tetragonal Ba3 Ca2 O12 Sr1 Tc2 (P-4) was studied in HSE (remark: doubtful: it includes the strain energy of another functional's geometry), where its energy of mixing from Ba2CaTcO6 and Sr2CaTcO6 in the I4/m structure equals 7.341 meV/atom.